Simulation summary

Formula; Space group; Functional; Remark; Formation energy [eV per atom]
Li2BaSrH6; P4/mmm; GGA-PBEsol; -; -0.6
Zr2S3Se; P3m1; PBE+D3(BJ); -; -1.6
SrAl2HfO6; R32; LDA; doubtful: it includes the strain energy of another functional's geometry; -3.4
PdAu4Cu3Sn4; C2/m; LDA; -; -0.1